{"compound": "Mg2KCsSbAs", "space_group": "Imm2, orthorhombic", "method": "DFT (LDA)", "remark": "doubtful: it includes the strain energy of another functional's geometry", "energy of mixing ΔE_mix (reference states: CsKMg2Sb2 and CsKMg2As2, both in space group P4mm) [meV/atom]": 10.53}